First-principles data

AlPSSe3 [P1], I substituting for S, 1 in 8; r²SCAN0; theoretical widest gap near the Fermi level: 2.069 eV; theoretical gap between filled and empty levels: 2.069 eV; net spin moment of the cell: 1 μB; largest spin moment on one atom: 0.271 μB
YHf₂N₃ [Immm]; HSE06; density of states within about 0.4 eV of the Fermi level: 0.207 states/eV per atom
Ag₃Sn [P6₃/mmc]; WC; formation energy: 0.0 eV per atom; vs lab value: Ag3Sn (Pmmn): formation enthalpy = -16.8 kJ/mol (298 K)
Cu₇BiO₁₂ [Im-3], neutral Bi on the Cu site (Bi_Cu) (4-fold site), 40-atom cell, from the pure elements; PBEsol; formation energy: -0.8 eV
Ba₂SrCr₂O₈ [R3m]; r2SCAN; density of states within about 0.4 eV of the Fermi level: 0.390 states/eV per atom; spin polarisation near the Fermi level: 100 %; largest spin moment on one atom: 0.909 μB
MoNi₃ (001) [Pmmn], 13.2 Å film; EAM (force field); surface energy: 2.2 J/m²
Mn₂Co [I4₁/amd]; MACE-MPA-0 (machine-learned potential) (remark: not the ground state); shear modulus (Hill average): 97.79 GPa; Young's modulus (Hill average): 236.6 GPa; elastic constant C11: 211.0 GPa; elastic constant C12: 117.5 GPa; elastic constant C13: 93.75 GPa; elastic constant C33: 195.5 GPa
GdPdSb [P6₃mc]; r2SCAN; volume: 23 Å³ per atom
KAgSe (100) [P4/nmm], 17.8 Å film; MACE-MPA-0+D3(BJ) (machine-learned potential); surface energy: 0.6 J/m²
Sc₄IrPt₂Zn [R-3m]; r2SCAN; density of states within about 0.4 eV of the Fermi level: 0.518 states/eV per atom
RhPdZnGa (110) [F-43m], 17.0 Å film; vdW-DF3-opt1; work function: 5.1 eV
BaCdAsF (100) [P4/nmm], 6.6 Å film; HSE06; ionization energy: 3.9 eV